Simulation summary

According to r²SCAN, an O atom (bonded to 2 Ga and 1 Zn; 2.84 Å from the defect) at an O vacancy (charge 0; the missing O was bonded to 2 Ga and 1 Zn; nearest metals Ga at 1.5 Å, Ga at 1.7 Å, Zn at 2.5 Å, Ga at 3.5 Å and Ga at 3.8 Å) in a-GaZnO (Ga:Zn = 1:1) (remark: not checked against measurements; a learned potential made the glass; with the core hole its sign may differ) has an initial-state O 1s binding energy relative to the average for oxygen in the defect-free film of 0.17 eV and a change in the atom's initial-state O 1s binding energy on introducing the defect of -0.02 eV.
At the r²SCAN level, an O atom (bonded to 1 In and 3 Zn; 2.81 Å from the defect) at an O vacancy holding one H (charge -1; as H on metal; the missing O was bonded to 3 In and 1 Zn; nearest metals In at 2.0 Å, In at 2.0 Å, Zn at 2.3 Å, In at 2.5 Å and In at 3.7 Å) in amorphous In-Ga-Zn-O (In:Ga:Zn = 5:1:3) (remark: not checked against measurements; a learned potential made the glass; it may ionize in a larger cell; metals trap two of the electrons, and in HSE06 such forms are almost never as stable as charge +1; without the cell's charged background, about 0.2 eV higher per unit of positive charge; with the core hole its sign may differ) shows an initial-state O 1s binding energy relative to the average for oxygen in the defect-free film of -0.29 eV and a change in the atom's initial-state O 1s binding energy on introducing the defect of -0.04 eV.
According to r²SCAN, an O atom (bonded to 1 In and 2 Zn; 3.56 Å from the defect) at an O vacancy holding one H (charge +1; as H on metal; the missing O was bonded to 1 In and 3 Zn; nearest metals Zn at 1.7 Å, Zn at 2.0 Å, Zn at 2.3 Å, In at 2.8 Å and In at 3.1 Å) in amorphous In-Zn oxide (In:Zn = 1:2) (remark: not checked against measurements; a learned potential made the glass; includes a lasting rearrangement of the glass; without the cell's charged background, about 0.2 eV higher per unit of positive charge; with the core hole its sign may differ) has an initial-state O 1s binding energy relative to the average for oxygen in the defect-free film of -0.34 eV and a change in the atom's initial-state O 1s binding energy on introducing the defect of 0.02 eV.
According to r²SCAN, an O atom (bonded to 2 In and 1 Ga; 3.01 Å from the defect) at an O vacancy (charge +2; the missing O was bonded to 2 In and 1 Ga; nearest metals In at 2.2 Å, In at 2.3 Å, Ga at 2.8 Å, Ga at 3.3 Å and Ga at 3.5 Å) in a-InGaO (In:Ga = 1:2) (remark: not checked against measurements; a learned potential made the glass; includes a lasting rearrangement of the glass; without the cell's charged background, about 0.2 eV higher per unit of positive charge; with the core hole its sign may differ) has an initial-state O 1s binding energy relative to the average for oxygen in the defect-free film of -0.11 eV and a change in the atom's initial-state O 1s binding energy on introducing the defect of 0.16 eV.
According to r²SCAN, an O atom (bonded to 2 Ga and 2 Zn; 2.71 Å from the defect) at interstitial H (charge +1; as a hydroxyl; nearest metals Ga at 2.2 Å, Ga at 2.4 Å, Zn at 2.5 Å, In at 3.0 Å and In at 3.0 Å) in amorphous In-Ga-Zn-O (In:Ga:Zn = 3:2:1) (remark: not checked against measurements; a learned potential made the glass; without the cell's charged background, about 0.2 eV higher per unit of positive charge; with the core hole its sign may differ) has an initial-state O 1s binding energy relative to the average for oxygen in the defect-free film of 0.07 eV and a change in the atom's initial-state O 1s binding energy on introducing the defect of -0.04 eV.
At the r²SCAN level, an O atom (bonded to 2 Ga and 1 Zn; 3.62 Å from the defect) at interstitial H (charge +1; as a hydroxyl; nearest metals Ga at 2.3 Å, Zn at 2.5 Å, Zn at 2.5 Å, Ga at 2.9 Å and Ga at 3.1 Å) in a-GaZnO (Ga:Zn = 2:1) (remark: not checked against measurements; a learned potential made the glass; without the cell's charged background, about 0.2 eV higher per unit of positive charge; with the core hole its sign may differ) shows an initial-state O 1s binding energy relative to the average for oxygen in the defect-free film of -0.18 eV and a change in the atom's initial-state O 1s binding energy on introducing the defect of 0.27 eV.
According to r²SCAN, an O atom (bonded to 1 In and 2 Ga; to 2 In and 2 Ga without the defect; 3.15 Å from the defect) at an O vacancy (charge +2; the missing O was bonded to 2 In and 1 Ga; nearest metals Ga at 2.1 Å, In at 2.5 Å, In at 2.7 Å, In at 3.1 Å and In at 3.2 Å) in a-InGaO (In:Ga = 3:1) (remark: not checked against measurements; a learned potential made the glass; without the cell's charged background, about 0.2 eV higher per unit of positive charge; with the core hole its sign may differ) has an initial-state O 1s binding energy relative to the average for oxygen in the defect-free film of -0.04 eV and a change in the atom's initial-state O 1s binding energy on introducing the defect of -0.19 eV.
At the r²SCAN level, an O atom (bonded to 2 In and 1 Ga; to 3 In without the defect; 2.40 Å from the defect) at interstitial H (charge -1; as H on metal; nearest metals In at 1.8 Å, In at 2.0 Å, Ga at 2.7 Å, In at 3.5 Å and In at 3.6 Å) in a-InGaO (In:Ga = 2:1) (remark: not checked against measurements; a learned potential made the glass; usually not the lowest form at this charge; includes a lasting rearrangement of the glass; without the cell's charged background, about 0.2 eV higher per unit of positive charge; with the core hole its sign may differ) shows an initial-state O 1s binding energy relative to the average for oxygen in the defect-free film of -0.27 eV and a change in the atom's initial-state O 1s binding energy on introducing the defect of -0.15 eV.
At the r²SCAN level, an O atom (bonded to 3 Ga; 3.17 Å from the defect) at an O vacancy holding one H (charge -1; as H on metal; the missing O was bonded to 3 Ga; nearest metals Ga at 1.8 Å, Ga at 1.8 Å, Ga at 1.9 Å, Zn at 3.6 Å and Ga at 3.6 Å) in a-GaZnO (Ga:Zn = 5:1) (remark: not checked against measurements; a learned potential made the glass; metals trap two of the electrons; without the cell's charged background, about 0.2 eV higher per unit of positive charge; with the core hole its sign may differ) shows an initial-state O 1s binding energy relative to the average for oxygen in the defect-free film of 0.12 eV and a change in the atom's initial-state O 1s binding energy on introducing the defect of -0.20 eV.
At the r²SCAN level, an O atom (bonded to 2 In and 1 Zn; 3.29 Å from the defect) at interstitial H (charge -1; as H on metal; nearest metals In at 1.8 Å, In at 2.7 Å, Zn at 2.9 Å, In at 2.9 Å and Zn at 3.5 Å) in a-InZnO (In:Zn = 1:1) (remark: not checked against measurements; a learned potential made the glass; the structure isn't a minimum in HSE06; usually not the lowest form at this charge; without the cell's charged background, about 0.2 eV higher per unit of positive charge; with the core hole its sign may differ) shows an initial-state O 1s binding energy relative to the average for oxygen in the defect-free film of 0.09 eV and a change in the atom's initial-state O 1s binding energy on introducing the defect of -0.04 eV.
At the r²SCAN level, an O atom (of a hydroxyl; neighbours Ga at 1.88 Å (which has 4 O), Ga at 1.95 Å (5 O); H at 1.011 Å; 1.01 Å from the defect) at interstitial H (charge +1; as a hydroxyl; nearest metals Ga at 2.3 Å, Ga at 2.5 Å, Ga at 2.5 Å, Ga at 2.9 Å and Zn at 3.0 Å) in amorphous In-Ga-Zn-O (In:Ga:Zn = 2:3:1) (remark: not checked against measurements; a learned potential made the glass; includes a lasting rearrangement of the glass; without the cell's charged background, about 0.2 eV higher per unit of positive charge; with the core hole its sign may differ) shows an initial-state O 1s binding energy relative to the average for oxygen in the defect-free film of 0.46 eV and a change in the atom's initial-state O 1s binding energy on introducing the defect of 0.82 eV.
At the r²SCAN level, an O atom (bonded to 1 In and 2 Ga; 3.42 Å from the defect) at an O vacancy (charge 0; the missing O was bonded to 1 In and 2 Ga; nearest metals Ga at 1.5 Å, In at 1.6 Å, Ga at 2.6 Å, Ga at 3.3 Å and In at 3.4 Å) in amorphous In-Ga oxide (In:Ga = 1:1) (remark: not checked against measurements; a learned potential made the glass; with the core hole its sign may differ) shows an initial-state O 1s binding energy relative to the average for oxygen in the defect-free film of -0.20 eV and a change in the atom's initial-state O 1s binding energy on introducing the defect of -0.11 eV.
According to r²SCAN, an O atom (bonded to 1 Ga and 3 Zn; 3.41 Å from the defect) at an O vacancy holding one H (charge +1; as H on metal; the missing O was bonded to 1 Ga and 3 Zn; nearest metals Ga at 1.8 Å, Zn at 2.3 Å, Zn at 2.4 Å, Zn at 2.5 Å and Zn at 3.6 Å) in a-GaZnO (Ga:Zn = 1:2) (remark: not checked against measurements; a learned potential made the glass; without the cell's charged background, about 0.2 eV higher per unit of positive charge; with the core hole its sign may differ) has an initial-state O 1s binding energy relative to the average for oxygen in the defect-free film of 0.17 eV and a change in the atom's initial-state O 1s binding energy on introducing the defect of -0.13 eV.
According to r²SCAN, an O atom (bonded to 1 In and 2 Ga; 3.42 Å from the defect) at an O vacancy (charge +2; the missing O was bonded to 1 In, 1 Ga and 2 Zn; nearest metals Ga at 2.2 Å, Zn at 2.2 Å, Zn at 2.3 Å, In at 2.5 Å and Zn at 2.9 Å) in amorphous In-Ga-Zn-O (In:Ga:Zn = 1:3:6) (remark: not checked against measurements; a learned potential made the glass; without the cell's charged background, about 0.2 eV higher per unit of positive charge; with the core hole its sign may differ) has an initial-state O 1s binding energy relative to the average for oxygen in the defect-free film of 0.42 eV and a change in the atom's initial-state O 1s binding energy on introducing the defect of 0.20 eV.
According to r²SCAN, an O atom (bonded to 2 In and 2 Ga; 2.37 Å from the defect) at an O vacancy with two H 2.2 and 4.7 Å away (charge +2; as one H on metal and a hydroxyl; the missing O was bonded to 2 In, 1 Ga and 1 Zn; the metals nearest to the vacant site are Zn at 2.0 Å, Ga at 2.1 Å, In at 2.5 Å, In at 2.9 Å and Ga at 3.2 Å) in amorphous In-Ga-Zn-O (In:Ga:Zn = 1:2:1) (remark: not checked against measurements; a learned potential made the glass; without the cell's charged background, about 0.2 eV higher per unit of positive charge; with the core hole its sign may differ) has an initial-state O 1s binding energy relative to the average for oxygen in the defect-free film of 0.37 eV and a change in the atom's initial-state O 1s binding energy on introducing the defect of 0.39 eV.
According to r²SCAN, an O atom (neighbours Ga at 1.84 Å (which has 4 O), Ga at 1.87 Å (5 O), In at 2.19 Å (5 O)) in amorphous In-Ga-Zn-O (In:Ga:Zn = 1:4:1) (defect-free quenched configuration #4) (remark: not checked against measurements; a learned potential made the glass) has an initial-state O 1s binding energy relative to the average for oxygen in the defect-free film of 0.06 eV.